Calculated properties

1. Ga2TeSe4 (I4/m), N on Se's site, in the growth that favours it most: r2SCAN+rVV10 with HSE06 band edges (remark: further charges may be stable) formation energy with Fermi level at valence band top (charge +3) 4.14 eV, formation energy with Fermi level at valence band top (charge +1) 3.23 eV, formation energy with Fermi level at valence band top (charge 0) 3.18 eV, formation energy with Fermi level at valence band top (charge -1) 3.67 eV
2. Sr3Sc2O6 (I4/mmm), antisite Sc on the Sr sublattice (Sc_Sr), 2a site (0, 0, 0), most favorable growth conditions for the defect: r2SCAN with HSE06 band edges (remark: further charges may be stable) formation energy with Fermi level at valence band top (charge +1) -2.57 eV